DFT results

transition-state structure for B diffusing into the Mo(111) slab, 1.9 B atoms/nm², between its most stable site up to 2.15 Å deep and that 2.15 to 4.3 Å deep by rev-vdW-DF2 → height h of B above the top atoms of the bare surface -3.73 angstrom, distance from the boron atom to its nearest molybdenum neighbor 2.03 angstrom, net Bader charge of B -0.75 e
subsurface interstitial B under the Si-terminated hexagonal MoSi2(10-11) surface, 1.4 B atoms/nm², most stable site 2.15 to 4.3 Å deep by rev-vdW-DF2 → height h of B above the top atoms of the bare surface -3.37 angstrom, distance from the boron atom to its nearest silicon neighbor 1.98 angstrom, distance from the boron atom to its nearest molybdenum neighbor 2.42 angstrom, net Bader charge of B -1.80 e